crystal, system, functional, remark, result
amorphous InGaZnO4, "Zn atom (bonded to 5 O; 3.73 Å from the defect) at an O vacancy (charge +2; the missing O was bonded to 2 In, 1 Ga and 1 Zn; nearest metals Ga at 2.2 Å, Zn at 2.4 Å, In at 2.4 Å, In at 3.0 Å and Zn at 3.4 Å)", LAK on r²SCAN geometries, such values missed their lab check; a learned potential made the glass, QCC C_Q for Zn-67 16.7 MHz
amorphous In-Ga-Zn oxide (In:Ga:Zn = 5:1:6), "Zn atom (bonded to 4 O; 3.39 Å from the defect) at an O vacancy holding one H (charge -1; as H on metal; the missing O was bonded to 4 In; nearest metals In at 1.7 Å, In at 2.2 Å, In at 2.3 Å, In at 2.6 Å and In at 3.7 Å)", DFT-r2SCAN, "such values missed their lab check; a learned potential made the glass; it may ionize in a larger cell; metals trap two of the electrons, and in HSE06 such forms are almost never as stable as charge +1", QCC C_Q for Zn-67 13.5 MHz; asymmetry parameter of the nuclear quadrupole interaction 0.47
"amorphous mixed oxide of indium, gallium and zinc in the atomic proportions 4:1:1", "Zn atom (bonded to 4 O at 1.89 to 2.13 Å), defect-free quenched configuration #3", HSE06 on r²SCAN geometries, such values missed their lab check; a learned potential made the glass, QCC C_Q for Zn-67 23.2 MHz
"amorphous mixed oxide of indium, gallium and zinc in the atomic proportions 2:1:1", "Zn atom (bonded to 5 O at 2.01 to 2.34 Å), defect-free quenched configuration #4", HSE06 on r²SCAN geometries, such values missed their lab check; a learned potential made the glass, QCC C_Q for Zn-67 5.1 MHz